Q: What does GLLB-SC give for chalcopyrite ZnSiSb2 (remark: doubtful)?
A: The effective mass of electrons is 0.15 m_0.

Task: estimate the r2SCAN meta-GGA result for Hf2MoN3 (hafnium molybdenum nitride) [Immm].
Answer: density of states within about 0.2 eV of the Fermi energy 0.346 states/eV per atom

Q: What does r2SCAN+rVV10 give for W2MoPt intermetallic [Pmmm]?
A: The volume is 15.5 Å³/atom.

Q: What does DFT (PBEsol) give for In3Ga2As4Sb [R3m] (at 4.5 GPa)?
A: The lowest q = 0 optical phonon frequency ν_opt (minus sign if imaginary) is 20.25 cm-1.

Q: What does r2SCAN+D3(BJ) give for CaCuSb (calcium copper antimonide) [P6_3/mmc] (remark: doubtful: it includes the strain energy of another functional's geometry)?
A: The formation energy per atom is -0.79 eV atom⁻¹.

Task: estimate the HSE03 result for MgSn intermetallic [Pm-3m] (keeping the InSn lattice) (remark: doubtful).
Answer: mean Fermi speed 13.68 10⁵ m/s

Experiment gives Na2SnF6 (tetragonal) a density of 3.64 g/cm³.
Q: What does r2SCAN meta-GGA give for Na2SnF6 (sodium tin fluoride) [P-31m]?
A: The a-axis lattice constant is 5.430 angstrom, the unit-cell edge length c is 4.741 angstrom, the ρ_calc is 3.822 g/cc, the average nearest-neighbor distance is 2.045 angstrom and the mean nearest-neighbour distance of F is 1.978 angstrom.

Task: estimate the HSE06 hybrid DFT result for LaTaO4 [Cmc21].
Answer: distance from lanthanum to the furthest atom in its first coordination sphere 2.973 angstrom